formula  space group  system  theory  result
GaAl<sub>4</sub>PAs<sub>4</sub>  Imm2  -  DFT-HSE06  computed bandgap 2.11 eV
La<sub>3</sub>FeGe  P4mm  on the lattice of La3FeSn  r²SCAN+rVV10  mean density of states in a window of roughly ±0.2 eV centred on E<sub>F</sub> 0.493 states/eV per atom